DFT results

Task: estimate the AM05 result for LiAg2Si in Fm-3m (on the lattice of LiCu2Si) (remark: without LO-TO splitting).
Answer: highest phonon wavenumber at q = 0 (without LO–TO splitting) 518 cm⁻¹

Q: What does DFT-r2SCAN give for monoclinic Sr2Sc2O5 in C2/m (remark: without LO-TO splitting)?
A: The highest phonon wavenumber at q = 0 (without LO–TO splitting) is 610 cm⁻¹.

Task: estimate the PET-OMAD-S (machine-learned potential) result for trigonal TiSn3C4 in P3m1 (remark: without LO-TO splitting).
Answer: highest phonon wavenumber at q = 0 (without LO–TO splitting) 707 cm⁻¹

Task: estimate the DFT-r2SCAN result for cubic PbTaO3 in Pm-3m (remark: without LO-TO splitting).
Answer: highest phonon wavenumber at q = 0 (without LO–TO splitting) 549 cm⁻¹

Task: estimate the PET-OMAD-S (machine-learned potential) result for triclinic RbBr3 in P-1 (using the KBr3 cell parameters) (remark: without LO-TO splitting).
Answer: highest phonon wavenumber at q = 0 (without LO–TO splitting) 174 cm⁻¹

Task: estimate the DFT-PBEsol result for MoPt2-type VPt2 in Immm (-2.25% biaxial strain in the (010) plane) (remark: without LO-TO splitting).
Answer: highest phonon wavenumber at q = 0 (without LO–TO splitting) 235 cm⁻¹

Q: What does DFT-r2SCAN give for monoclinic Y2Si2Se7 in C2/m (remark: without LO-TO splitting)?
A: The highest phonon wavenumber at q = 0 (without LO–TO splitting) is 429 cm⁻¹.

Task: estimate the DFT-PBEsol result for monoclinic LaScTa2O8 in C2 (ε_biax = -2% in the (100) plane) (remark: without LO-TO splitting).
Answer: highest phonon wavenumber at q = 0 (without LO–TO splitting) 805 cm⁻¹

Q: What does DFT-HSE06 give for TaW3 in Immm (remark: without LO-TO splitting)?
A: The highest phonon wavenumber at q = 0 (without LO–TO splitting) is 223 cm⁻¹.

Q: What does PET-MAD-S 1.6 (machine-learned potential) give for In2Ga3AlP6 in P3m1 (remark: without LO-TO splitting)?
A: The highest phonon wavenumber at q = 0 (without LO–TO splitting) is 452 cm⁻¹.

Task: estimate the MACE-MPA-0 (machine-learned potential) result for HfSn2 in Cmcm (-1.5% biaxial strain in the (001) plane) (remark: without LO-TO splitting).
Answer: highest phonon wavenumber at q = 0 (without LO–TO splitting) 179 cm⁻¹

Q: What does DFT-r2SCAN give for tetragonal SrRu2GeAs in I4mm (under biaxial strain of +3% in the (001) plane, other dimensions fixed) (remark: without LO-TO splitting)?
A: The highest phonon wavenumber at q = 0 (without LO–TO splitting) is 254 cm⁻¹.

Task: estimate the DFT-r2SCAN result for rhombohedral Sc2InAl2N5 in R-3m (at a pressure of 12 GPa) (remark: without LO-TO splitting).
Answer: highest phonon wavenumber at q = 0 (without LO–TO splitting) 774 cm⁻¹

Q: What does PET-OMat-S (machine-learned potential) give for LaPdSiN in P4/nmm (remark: without LO-TO splitting)?
A: The highest phonon wavenumber at q = 0 (without LO–TO splitting) is 761 cm⁻¹.

Q: What does DFT-PBEsol give for Y2Ni2Ga in Immm (+1.5% biaxial strain in the (001) plane) (remark: without LO-TO splitting)?
A: The highest phonon wavenumber at q = 0 (without LO–TO splitting) is 195 cm⁻¹.

Q: What does DFT-HSE06 give for tetragonal Pd4S in P-421c (+3.6% uniaxial deformation along [100]) (remark: without LO-TO splitting)?
A: The highest phonon wavenumber at q = 0 (without LO–TO splitting) is 369 cm⁻¹.